## Sn3PtSe8 (P-3m1), +1% biaxial strain in the (0001) plane
rev-vdW-DF2 results
energy relative to the unstrained cell: 1.710 meV/atom
mean in-plane stress, positive in tension: 1.109 GPa

## PbCdS2O6 (Pm), +0.75% biaxial strain in the (001) plane
GGA-PBEsol results
volume: 14 Å³/atom

## L12 trinickel silicide
GGA-PBE results
mean Fermi velocity: 1.670 10⁵ m/s

## Ge₄S₂SeTe (Pm, no. 6)
r²SCAN results
remark: doubtful: it includes the strain energy of another functional's geometry
energy of formation: -0.1 eV/atom